DFT results

We ran r2SCAN on a (0 0 1) slab of Pt-Cu-Ga compound Pt2CuGa [No. 123] and found that its surface energy per unit area is 1.73 J m⁻².
We ran r2SCAN on Tl3PO4 [No. 44] and found that its volume is 18.4 Å³/atom.
We ran r2SCAN+rVV10 on Rh3TlB2 (rhodium thallium boride) [No. 187] and found that its formation energy is -0.32 eV/atom.
We ran r2SCAN on Ca2CuSi (calcium copper silicide) [No. 38] and found that its net magnetization is 0.03 μB per atom.
We ran PBEsol on the Ir/Co1/Ni3/Co1/Pd1/Zn1 stack under −1.6% strain and found that its elastic strain energy stored in the magnetic film and capping layer is 2.41 J m⁻².
We ran PBE on the (021) surface of ThSn2 [Cmcm] and found that its surface energy per unit area is 0.84 J m⁻².
When RbPbF3 (rubidium lead fluoride) [No. 161] is calculated with r2SCAN, the volume is 20.5 Å³/atom.
When a (0 1 0) slab of Cs-La-Th-Ni compound CsLa2Th2Ni4 [No. 71] (alternative slab cut, spin polarization off) is calculated with r2SCAN+rVV10, the surface energy per unit area is 0.28 J m⁻².
When Eu2Co2SiN [No. 71] is calculated with r2SCAN, the formation energy is -0.61 eV/atom.
When LiScRuGe (lithium scandium ruthenium germanide) [No. 216] is calculated with r2SCAN, the formation energy is -0.47 eV/atom.
When H–Si(NH)–O–Si(NH)–OCH3 dimers is calculated with VASP (PBE, half hole), the N(1s) core-electron binding energy shift is -1.89 eV and the right-atom Si 2p BE shift is 1.80 eV.
When CsK2BN2 [No. 139] is calculated with HSE06, the calculated energy gap is 2.97 eV.
We ran r2SCAN on V3GeC [Cmcm] and found that its net magnetization is 0.00 μB per atom.
We ran r2SCAN on ScSi (scandium silicide) [No. 141] and found that its volume is 18.0 Å³/atom.
We ran LDA on thortveitite-type Y2Si2O7 and found that its formation energy is -3.58 eV/atom.
We ran HSE06 on NdCuOSe [P4/nmm] (remark: 4f levels left out) and found that its calculated direct band gap is 2.54 eV.
We ran r2SCAN on HfBH [No. 63] and found that its formation energy is -0.79 eV/atom.
We ran r2SCAN on the (100) surface of BaPdP [P213] and found that its surface energy per unit area is 0.83 J m⁻².
When WO2Cl2 [No. 26] is calculated with r2SCAN+D4, the formation energy is -1.80 eV/atom. As measured, WO2Cl2 (phase not stated) has a formation enthalpy of -186.5 kcal/mol (298 K).
We ran vdW-DF3-opt2 on orthorhombic GeS [No. 62] and found that its net magnetization is 0.00 μB per atom.
When Y2ScAlO6 (yttrium scandium aluminum oxide) [No. 14] is calculated with r2SCAN, the formation energy is -3.73 eV/atom.
We ran r2SCAN on hexagonal PdTe and found that its formation energy is -0.35 eV/atom. Measurements on it find a formation enthalpy of -0.195 eV/atom (298 K).
We ran PBE on Ba2GeSi [No. 59] and found that its net magnetization is 0.00 μB per atom.
When Mg2TiO3 (magnesium titanium oxide) [No. 194] is calculated with r2SCAN, the volume is 9.3 Å³/atom.